{"formula": "dissociative electron attachment to gas-phase As(OH)2 forming OH⁻ and As(OH)", "xc": "B2GP-PLYP-D3(BJ)//ωB97X-D3(BJ)", "remark": "not checked against measurements", "thermochemical threshold Eth(0 K) [eV]": 1.76}